Computed values

| formula | space group | case | theory | remark | surface formation energy [J/m²] |
|---|---|---|---|---|---|
| tetragonal Ca2 H4 Pd1 | I4/mmm, #139 | (100) face, 3.5-Å-thick slab | vdW-DF-cx | doubtful: it includes the strain energy of another functional's geometry | 0.82 |
| Mg2GeO4 | Pbam | (010) surface, 18.0 Å film | LDA | doubtful: it includes the strain energy of another functional's geometry | 1.51 |
| tetragonal Au1 Ba2 | I4/mcm, #140 | (100) face, 11.8-Å-thick slab | r2SCAN+rVV10 | - | 0.37 |
| orthorhombic Au3 Yb1 | Pmmn, #59 | (001) face, 5.2-Å-thick slab | r²SCAN | doubtful: the cells may differ in a second way, such as a distortion that only some of them made, so their differences needn't come from the stated change | 0.67 |
| Ag2HgGeSe3Te | Cm | (010) surface, 12.6 Å film | r2SCAN+SOC | doubtful: it includes the strain energy of another functional's geometry | 0.28 |
| tetragonal In2 S4 Te1 | I4/m, #87 | (100) face, 14.5-Å-thick slab | WC | doubtful: it includes the strain energy of another functional's geometry | 0.33 |
| tetragonal Co3 Ni2 Pd1 | P4/mmm, #123 | (101) face, 4.9-Å-thick slab | PET-OMat-S (machine-learned potential) | - | 2.06 |
| cubic Co1 Ga1 Sc2 | Fm3̄m, #225 | (110) face, 6.8-Å-thick slab | GGA-PBEsol | not the ground state | 1.49 |
| orthorhombic Al1 La1 Zn1 | Imm2, #44 | (100) face, 9.2-Å-thick slab | HSE06 | doubtful: it includes the strain energy of another functional's geometry | 1.18 |
| Sc5Sb4S | I4/mmm | (110) surface, 11.4 Å film | r²SCAN | - | 0.48 |
| orthorhombic Co3 Mo1 W2 | Pmm2, #25 | (110) face, 4.3-Å-thick slab | GGA-PBEsol | - | 2.70 |
| orthorhombic Ag3 In1 Mg2 | Cmmm, #65 | (010) face, 6.9-Å-thick slab | LDA | doubtful: it includes the strain energy of another functional's geometry | 1.01 |
| monoclinic Nb1 P2 | C2/m, #12 | (110) face, 12.0-Å-thick slab | LDA | doubtful: it includes the strain energy of another functional's geometry | 1.92 |
| rhombohedral Ag1 Co2 Sn4 | R3̄m, #166 | (101̄1) face, 7.1-Å-thick slab | HSE06 | doubtful: it includes the strain energy of another functional's geometry | 0.96 |
| orthorhombic Co1 Ta1 | Cmcm, #63 | (010) face, 12.4-Å-thick slab | SOGGA | doubtful: it includes the strain energy of another functional's geometry | 3.17 |
| Ru2PtNiAl4 | R-3m | (11-20) surface, 8.4 Å film | PET-OMat-S (machine-learned potential) | - | 1.74 |